First-principles data

| crystal | space group | case | functional | remark | result |
|---|---|---|---|---|---|
| BaSiO3 | P2_12_12_1 | H_i center | r2SCAN, against HSE06's band edges | - | donor level below the CBM 2.09 eV; E_A − E_V 4.29 eV; trap depth of the deepest defect level, relative to the nearest band edge 2.09 eV; E_f(H_i⁺) at the VBM referenced to H2(g) -2.26 eV |
| Mg3ZnO4 | P4/mmm | Cr_Mg center | r2SCAN, against HSE06's band edges | - | donor level below the CBM 0.44 eV; deepest-level depth for Cr 0.48 eV |
| RuAsTe | P2_1/c | H_i center | a hydrogen-like model (on r2SCAN+rVV10's band mass) | a hydrogen-like estimate | donor level below the CBM 0.02 eV; trap depth of the deepest defect level, relative to the nearest band edge 0.02 eV |
| CaSnTe2 | P-3m1 | interstitial H | r2SCAN, against HSE06's band edges | - | donor level below the CBM 1.06 eV; E_A − E_V 0.39 eV; trap depth of the deepest defect level, relative to the nearest band edge 0.39 eV; E_f(H_i⁺, E_F = E_VBM) 1.57 eV |
| WB6O12 | R-3 | Be_B center | r2SCAN+rVV10, against HSE06's band edges | - | donor level below the CBM 3.51 eV; E_A − E_V 1.56 eV; trap depth of the deepest defect level, relative to the nearest band edge 1.56 eV |
| In2IBr | Amm2 | interstitial H | r2SCAN+rVV10, against HSE06's band edges | - | donor level below the CBM 0.68 eV; E_A − E_V 0.58 eV; trap depth of the deepest defect level, relative to the nearest band edge 0.58 eV; E_f(H_i⁺, E_F = E_VBM) 1.05 eV |
| LiGaZrSn2Ta2O13 | P2_1 | H_i center | r2SCAN, against HSE06's band edges | - | donor level below the CBM 0.70 eV; E_A − E_V 4.65 eV; trap depth of the deepest defect level, relative to the nearest band edge 0.70 eV; E_f(H_i⁺) at the VBM referenced to H2(g) -2.90 eV |
| LiCuZnTe2 | R3m | H_i center | r2SCAN, against HSE06's band edges | - | donor level below the CBM 1.15 eV; E_A − E_V 0.57 eV; trap depth of the deepest defect level, relative to the nearest band edge 0.57 eV; E_f(H_i⁺) at the VBM referenced to H2(g) 1.64 eV |
| ZnGeSe3 | P222_1 | As_Se center | r2SCAN, against HSE06's band edges | - | donor level below the CBM 1.94 eV; E_A − E_V 1.35 eV; trap depth of the deepest defect level, relative to the nearest band edge 1.02 eV; defect luminescence band maximum 1.12 eV; classical capture barrier 1.39 eV |
| Sr3Ge7Si5O27 | P1 | Cr_Ge center | r2SCAN, against HSE06's band edges | - | donor level below the CBM 3.40 eV; E_A − E_V 3.54 eV; trap depth of the deepest defect level, relative to the nearest band edge 2.22 eV |
| CaUO4 | R-3m | Na on Ca's site | r2SCAN, against HSE06's band edges | - | donor level below the CBM 2.72 eV; acceptor transition level of the dopant relative to the valence-band maximum 1.08 eV; trap depth of the deepest defect level, relative to the nearest band edge 1.08 eV |
| SrB2O3F2 | P31m | interstitial Cu | r2SCAN, against HSE06's band edges | - | donor level below the CBM 2.33 eV; E_A − E_V 6.93 eV; trap depth of the deepest defect level, relative to the nearest band edge 2.33 eV |
| Mg3WO6 | R-3 | interstitial Cl | r2SCAN, against HSE06's band edges | - | donor level below the CBM 2.27 eV; trap depth of the deepest defect level, relative to the nearest band edge 2.27 eV; E_A − E_V 2.53 eV |
| YCu2ScTeSe3 | P3m1 | H_i center | r2SCAN, against HSE06's band edges | - | donor level below the CBM 1.19 eV; E_A − E_V 0.05 eV; trap depth of the deepest defect level, relative to the nearest band edge 0.05 eV; E_f(H_i⁺, E_F = E_VBM) 1.52 eV |
| BeAl2SiN4 | Pna2_1 | Co_i center | r2SCAN, against HSE06's band edges | - | donor level below the CBM 1.98 eV; trap depth of the deepest defect level, relative to the nearest band edge 1.98 eV; E_A − E_V 4.40 eV |
| Sc2SeS2 | Immm | H_i center | r2SCAN, against HSE06's band edges | - | donor level below the CBM 0.37 eV; trap depth of the deepest defect level, relative to the nearest band edge 0.37 eV; E_A − E_V 1.76 eV; E_f(H_i⁺, E_F = E_VBM) -0.01 eV |
| Ga3AlN4 | Pmn21 | F on N's site | r2SCAN, against HSE06's band edges | - | donor level below the CBM 1.06 eV; deepest-level depth for F 1.06 eV |
| HgBe2Te3 | Imm2 | interstitial H | r2SCAN+rVV10, against HSE06's band edges | - | donor level below the CBM 1.30 eV; E_A − E_V 0.61 eV; trap depth of the deepest defect level, relative to the nearest band edge 0.61 eV; E_f(H_i⁺, E_F = E_VBM) 1.31 eV |
| La2MgTe3Se | Pnma | Ca_La center | r2SCAN, against HSE06's band edges | - | donor level below the CBM 2.16 eV; E_A − E_V 0.39 eV; trap depth of the deepest defect level, relative to the nearest band edge 0.39 eV; acceptor-related emission peak energy 1.67 eV; classical capture barrier 1.31 eV |
| InSnF7 | P21 | Zr on In's site | r2SCAN+rVV10, against HSE06's band edges | - | donor level below the CBM 0.45 eV; trap depth of the deepest defect level, relative to the nearest band edge 0.45 eV |
| Ge2SeS | Pmn2_1 | H_i center | r2SCAN+rVV10, against HSE06's band edges | - | donor level below the CBM 0.66 eV; E_A − E_V 0.85 eV; trap depth of the deepest defect level, relative to the nearest band edge 0.66 eV; E_f(H_i⁺, E_F = E_VBM) 0.64 eV |
| Ba2HfO4 | I4/mmm | N_O center | r2SCAN, against HSE06's band edges | - | donor level below the CBM 3.56 eV; E_A − E_V 1.96 eV; deepest-level depth for N 1.96 eV |
| scheelite-type HfSiO4 | I4_1/a | Ag_i center | r2SCAN, against HSE06's band edges | - | donor level below the CBM 1.15 eV; E_A − E_V 5.58 eV; trap depth of the deepest defect level, relative to the nearest band edge 1.86 eV |
| Sr8Bi3SbO18 | P-1 | Na_Sr center | r2SCAN, against HSE06's band edges | - | donor level below the CBM 1.19 eV; E_A − E_V 0.91 eV; trap depth of the deepest defect level, relative to the nearest band edge 0.91 eV |